Simulation summary

1. amorphous InGaZnO4 with 6.9 OH per nm², band of the symmetric C-H stretch of CH3 bonded to Ga (2 modes per cell) at the reacting site before the step O-GaMe2* + H2O → O-GaMe(OH)* + CH4 (earlier: GaMe3 binds at O-H and loses Me as CH4), 1.2 nm² cell: PBEsol (remark: one small patch, and a learned potential made the glass) avg. bond length (stretching bonds) 1.103 Å